Q: What does r²SCAN give for Mg3ScAlN4 (Pnnm)?
A: The formation energy is -1.05 eV per atom.

Task: estimate the r²SCAN+U result for tetragonal VTi2Mn2LiO8 (P4_32_12).
Answer: formation energy -2.74 eV per atom

Task: estimate the r²SCAN+U result for monoclinic Ni2BaSiO6 (P2_1/m).
Answer: formation energy -2.11 eV per atom

Q: What does r²SCAN give for ReN2 (P4/mbm)?
A: The formation energy is 0.57 eV per atom.

Q: What does r²SCAN give for tetragonal Os4FeWSc2B2 (P4/mbm)?
A: The formation energy is -0.46 eV per atom.

Q: What does r²SCAN give for triclinic K5SiN3 (P-1)?
A: The formation energy is -0.40 eV per atom.

Q: What does r²SCAN+rVV10 give for rhombohedral Ga2BeTe2 (R-3m)?
A: The formation energy is -0.19 eV per atom.

Task: estimate the r²SCAN+U result for orthorhombic V2GaInO6 (Pnma).
Answer: formation energy -2.25 eV per atom